When C5H11N2O5P (P-1) is calculated with r²SCAN+rVV10, the mean C Bader volume is 9.7 Å3, the mean H Bader volume is 3.5 Å3, the mean P Bader volume is 2.9 Å3, the mean O Bader volume is 18.0 Å3 and the mean N Bader volume is 15.7 Å3.